First-principles data

r²SCAN+rVV10 predicts that the removal of one surface atom as GeI4(g) on I/Ge(100), coverage 12.5 I nm⁻², adsorbed on the clean p(2×2) buckled-dimer reconstruction (surface area of 1.28 nm² per cell) (remark: not checked against measurements; a lower structure may exist; a rebuilt layer, which a real surface needn't reach; an upper bound) has a removal energy at the easiest site found, with any ligands taken from the surface of 1.96 eV.

DFT-r2SCAN gives C substituting for Si at the coincidence interface of Si-terminated NiSi2(111) with Ta-terminated WC-type TaN(0001) (substituting for Si 0.3 Å from the interface plane, one solute atom per 0.88 nm², matched at 7:12 surface cells, rotated by 10.9°, TaN strained by -1% and -1%) (remark: not checked against measurements; an idealized interface, with no sites tried inside the TaN; the solute relaxes over 1 Å off that site) a segregation energy from its most stable form, off the lattice sites beside an empty Si site, in bulk NiSi2 (negative if bound) of -1.30 eV.

r²SCAN+rVV10 gives a C atom (in C8H18N2Ni; bonded to 3 H and C; C-C 1.52 Å; one of 4 alike) of the adsorbed product of the step Si-H* + Ni(iPr-amd)2 → Si-Ni(iPr-amd)* + HiPr-amd (iPr-amd = N,N'-diisopropylacetamidinato) on H–Si(100)(2×1) with one Si–H bond per dimer atom (surface coverage 0.85 nm⁻²) (remark: the product may have lower forms) a bond distance R(C–H) of 1.09 Å and a z coordinate relative to the highest non-hydrogen atom of the slab without adsorbate of 3.4 Å.

rev-vdW-DF2 gives TaCl5* dissociation to TaCl4* + Cl* over Al-precovered, Al-terminated Al3Ta(110) (17.2 adatoms/nm²) (in-plane cell area 1.4 nm²) (remark: this method missed its lab check on clean surfaces' barriers; no saddle was found on the path) an energy of the highest point on the proposed path relative to the gas-phase reactant of -0.88 eV and an adsorbate-induced change in the proposed pathway's maximum energy with respect to the clean surface (gas reference) of 1.13 eV.

DFT-r2SCAN gives an O vacancy with 2 N in place of 2 O beside it near the interface of monoclinic HfO2(001) on amorphous SiO2 (within monoclinic HfO2, 0.7 Å away from interface no. 1) (remark: one site in one model; a nearby site is lower; a lower state of another sort isn't counted; the same calculation in HSE06 missed its lab check) an E(+2/0) − Ev, m-HfO2 of 1.35 eV.

r²SCAN+rVV10 gives a dangling bond of Si3≡Si• type near the Si(001)/HfSiO4 interface (0.5 Å into the Si from interface 2, the lower (001) face of Si against HfSiO4, total charge 0, reaction: Si-Cl + H2O → Si-OH + HCl) (remark: one path at one site in one model; not checked against measurements) a ΔE = E_final − E_initial of 1.40 eV.

harmonic transition-state theory on RPBE//rev-vdW-DF2 predicts that the reaction Ti(CH3)2Cp2* → Ti(CH3)Cp2* + CH3* on Si-terminated C54-TiSi2(111) precovered with 13.2 H per nm² (in-plane cell area 1.82 nm²) (remark: the layer has a lower arrangement that the search missed; the surface itself rearranges; counts from the reactant's rearranged layer; the top may be too high, as its layer is in a higher form than the reactant's; the search may have missed a lower arrangement of the layer; may include a further rebuilding of the surface; any barrier to entering the layer is left out; only an estimate, as no saddle converged; may be too fast, as any rise to the separated fragments isn't counted) has a log10 of the reactive sticking coefficient at 300 °C, neglecting site blocking by the layer of -16.1.

optB88-vdW//rev-vdW-DF2 predicts that the reaction AlCl3* → AlCl2* + Cl* on Al-terminated γ-TiAl(110) precovered with 4.4 N(CH3)2 per nm² (in-plane cell area 1.37 nm²) (remark: the same calculation in rev-vdW-DF2 missed its lab check on clean surfaces' barriers; the saddle has no imaginary mode on a rigid slab; the layer rearranges into a higher form than its reference, and a lower one may exist; it binds differently on the clean surface) has a transition-state destabilization relative to the clean surface, both energies referenced to the gas (positive = less stable) of 1.04 eV.

r²SCAN+rVV10//rev-vdW-DF2 predicts that SiH3N(CH3)2(ad) → SiH2N(CH3)2(ad) + H(ad) on RuSi(110) (CsCl prototype, Ru/Si-terminated) with TMM precoverage 2.1 nm⁻² (0.97 nm² cell, tmm: trimethylenemethane) (remark: the same calculation in rev-vdW-DF2 missed its lab check on clean surfaces' barriers) has a transition-state energy referenced to the vapour-phase reactant of -1.62 eV and a transition-state destabilization relative to the clean surface, both energies referenced to the gas (positive = less stable) of 0.54 eV.

rev-vdW-DF2//r²SCAN+rVV10 gives O-covered Au(111) at a coverage of 3.4 O atoms/nm², starting from the clean surface (surface area of 0.87 nm² per cell) (remark: a rebuilt layer, which a real surface needn't reach; r2SCAN+rVV10 missed its lab check on level shifts) a Φ of 5.83 eV and a work-function difference, modified minus unmodified surface of 0.39 eV.

TASK on r²SCAN geometries predicts that GaN (space group P63mc) with 1.39% Cl occupancy of the N sites (6.1×10²⁰ Cl atoms per cm³) (neutral dopants on a regular lattice, r2SCAN cell of the dopant-free crystal, SOC off) (remark: the same calculation in HSE06 missed its lab check) has a c-axis electron conductivity mass of the pristine host under equivalent rigid-band n-type doping of 0.409 m_e and an optical effective mass for E ⊥ c (pure host, rigid bands, equal electron count) of 0.465 m_e.

harmonic transition-state theory on rev-vdW-DF2 gives the reaction SiH2I2* → SiHI2* + H* on Co/Si-terminated CoSi(100) precovered with 2.6 acac per nm² (1.56 nm² cell, acac: acetylacetonate) (remark: this method missed its lab check on clean surfaces' barriers; it may split as it lands) a log10 of the forward rate constant in s⁻¹ at 200 °C of 11.7, a log10 of the forward rate constant in s⁻¹ at 300 °C of 12.0 and a log10 of the forward rate constant in s⁻¹ at 400 °C of 12.2.

LAK + Landauer transport predicts that Ni at the Σ3 (111)[1-10] symmetric tilt grain boundary (coherent twin) in fcc Cu (substituting for Cu, 6.02 solute atoms per nm²) (remark: the same calculation in r2SCAN missed its lab check on pure metals' clean boundaries; the solute hardly binds there; the solute's site lies off the boundary plane; may not be converged) has an added area-specific resistance vs. the undoped boundary of 0.142 fΩ m², a specific resistance of 0.167 fΩ m², a R̄ of 15.7 % and a Landauer G/A of 0.9399 ×10¹⁵ S/m².

DFT-PBEsol gives the band of the antisymmetric C-H stretch of CH3 bonded to N (2 modes per cell) at the reacting site after the step O-HfCl3* + Me2NNH2 → O-HfCl2(NHNMe2)* + HCl (earlier: HfCl4 binds at O-H and loses Cl as HCl) on α-cristobalite SiO2(101) with 4.9 single silanols per nm² (1.6 nm² cell) (remark: not checked against measurements; the product may have lower forms) a per-cell infrared absorption intensity for light polarized normal to the surface of 1.8 km/mol.

rev-vdW-DF2 predicts that the band of the Hf-O stretch of O bonded to Hf and three Zr (mixed with the Zr-O stretch of O bonded to Hf and three Zr; Zr-O stretch of O bonded to Hf and Zr; one mode per cell) at the reacting site before the step O-H* + O-HfCl3* → (O)2HfCl2* + HCl (earlier: HfCl4 binds at O-H and loses Cl as HCl) on hydroxylated monoclinic ZrO2(-111) (bridging OH density 4.5 nm⁻²) (in-plane cell area of 1.3 nm²) (remark: such values missed their lab check in r2SCAN+rVV10; less sure, as it couples to atoms that were held) has a harmonic wavenumber of 514 1/cm.

r²SCAN+rVV10 gives the reaction Ti(NMe2)4 → Ti(NMe2)3* + NMe2* (dissociative adsorption) on Re(0001) clean surface (A = 1.05 nm² per surface cell) a ΔE_ZPE of the intrinsic activation barrier (adsorbed state → TS) of -0.03 eV, a zero-point vibrational contribution to the energy of the activated complex, relative to the separated reactants of -0.03 eV, a ΔZPE_ads before reaction of 0.00 eV and a change in zero-point energy from the separated reactants to the product of 0.00 eV.